Calculated properties

ωB97M-V//ωB97X-D3(BJ) gives SbO2⁻ formation by gas-phase elimination of atomic Br from SbO2Br⁻ (remark: not checked against measurements) a dissociation energy at 0 K of 1.86 eV.

ωB97M-V//ωB97X-D3(BJ) gives the reaction Hf(GeH3)Cl3⁺(g) → HfCl3⁺(g) + GeH3(g) (remark: not checked against measurements) a dissociation energy at 0 K of 1.42 eV.

ωB97M-V//ωB97X-D3(BJ) predicts that the gas-phase dissociation CH2C≡CH⁺ → CHCCH + H⁺ (parent molecule: propargyl radical) (remark: not checked against measurements) has a dissociation energy at 0 K of 8.91 eV.

ωB97M-V//ωB97X-D3(BJ) gives the gas-phase dissociation AgMe⁻ → Ag⁻ + CH3 (remark: not checked against measurements) a dissociation energy at 0 K of 1.22 eV.